First-principles data

* thermal ALD of rhodium films on Rh(111) from RhH(CO)4, with NH3 as the second reactant, doses: 10 Pa for 2 s then 100 Pa for 10 s, with 5 s purges: a mean-field microkinetic model on r2SCAN+rVV10//rev-vdW-DF2 (worse than guessing on published processes) (remark: this model missed its lab check; the model has no sink for the precursor's carbon, so any that stays limits growth; the slab's lower magnetic state isn't used; unlimited, CVD-like growth from an endless supply of gas) net Rh atom uptake per ALD cycle at 100 °C 1.5 atoms/nm², net Rh atom uptake per ALD cycle at 200 °C 640 atoms/nm², net Rh atom uptake per ALD cycle at 300 °C 73000 atoms/nm², net Rh atom uptake per ALD cycle at 400 °C 140000 atoms/nm²